Cs2PdBi2 (Cmcm, #63), temperature: 300, doping: 20 by r²SCAN => complexity factor (n-type, 10²⁰ carriers/cm³, 300 K) 5.1, n-type PF_best/PF_worst at 300 K and the optimal doping for the best axis 18.6, p-type Fermi surface complexity factor Nv*K* at 10²⁰ cm⁻³ and 300 K 2.5, ratio of the maximum p-type power factor along the best axis to the worst-axis power factor at the same carrier concentration and 300 K 5.1
half-Heusler TiPdSn (F-43m), temperature: 300, doping: 20 by r²SCAN => complexity factor (n-type, 10²⁰ carriers/cm³, 300 K) 3.1, n-type PF_best/PF_worst at 300 K and the optimal doping for the best axis 1.0, p-type Fermi surface complexity factor Nv*K* at 10²⁰ cm⁻³ and 300 K 2.9, ratio of the maximum p-type power factor along the best axis to the worst-axis power factor at the same carrier concentration and 300 K 1.0